HSEsol+SOC predicts that LaY4Au (P4/mmm, tetragonal) has a computed E_g of 0.00 eV.
DD-RSH-CAM gives chalcopyrite ZnSiN2 (+2.4% biaxial strain parallel to (001)) a computed E_g of 5.19 eV.
HSE06 hybrid DFT predicts that KLaZr2O6 (P4/mmm, tetragonal) has a computed E_g of 4.57 eV.
HSE06 hybrid DFT predicts that KCaBiI6 (P312) (+0.8% biaxial strain in the (0001) plane) has a computed E_g of 3.65 eV.
vdW-DF-C09 predicts that CaCu3B (P-6m2) has a computed E_g of 0.00 eV.
r2SCAN+rVV10 predicts that Sc2RhPd (P4/mmm, tetragonal) has a computed E_g of 0.00 eV.
N12 predicts that LiNbOsPb (F-43m, cubic) has a computed E_g of 0.41 eV.
DD-r2SCANH gives Pb2Sn2Se2STe (Cm, monoclinic) (+3% equibiaxial strain in (001), other strain components zero) a computed E_g of 0.86 eV.